Computed values

formula  symmetry  case  functional  remark  result
Ga<sub>3</sub>SbS<sub>4</sub>  I4/mmm  point defect As<sub>Sb</sub>, 1 in 4  LAK  -  DOS near E<sub>F</sub> (about ±0.4 eV) 0.341 states/eV per atom
yttrium nitride (YN)  P6<sub>3</sub>/mmc  point defect C<sub>N</sub>, 1 in 24  r²SCAN+rVV10  doubtful: it includes the strain energy of another functional's geometry  ΔE<sub>sub</sub> 4.27 eV